Si-terminated NbSi₂(10-12) slab with Sn substituted at one Si site 4.1 Å below the surface / RPBE on rescaled rev-vdW-DF2 geometries (remark: the same calculation in rev-vdW-DF2 missed its lab check on pure metals) / energy to substitute tin for silicon, with solid α-tin and solid silicon as reservoirs: 1.62 eV